First-principles data

[r2SCAN+SOC] VMnAl2 in F-43m: calculated smallest direct gap = 0.507 eV
[r2SCAN+D3(BJ)] ordered Hg₀.₅Zn₀.₅S₀.₅Te₀.₅ in P2, substitutional Sb impurity at the Te site (Sb(Te)) (next to 1 Hg and 3 Zn), x_Sb = 8.33%: cell parameter a = 7.276 Å, cell length b = 4.219 Å, c = 9.487 Å, average nearest-neighbor distance at the 4-coordinate dopant site = 2.652 Å, per-atom volume change ΔV/V_0 = -0.206 %
[DFT (r2SCAN)] KAg2FeV2O8 in P-3, neutral K-on-Ag antisite, 42-atom cell, from the pure elements (remark: not the ground state): formation energy = -2.66 eV
[MACE-MPA-0 (machine-learned potential)] Co₄TaZr in F4̄3m, substitutional Ir impurity at the Co site (Ir(Co)), substituted fraction x = 1/16: substitutional energy = -0.62 eV